Simulation summary

r²SCAN predicts that K2SiAsP (Ima2) has a mean electron effective mass of 0.78 m_e. r²SCAN predicts that rhombohedral ordered Cd₀.₄Zn₀.₆Se(11-20) (R3m, #160) (8.2 Å film) has a surface energy of 0.34 J/m2. PBEsol+DMFT predicts that iron metagermanate clinopyroxene(001) (C2/c, #15) (5.0 Å film) has a calculated band gap of 1.94 eV. HSE06 gives monoclinic InGa₂P₂Sb(010) (Cm, #8) (8.2 Å film) a calculated smallest direct gap of 1.799 eV.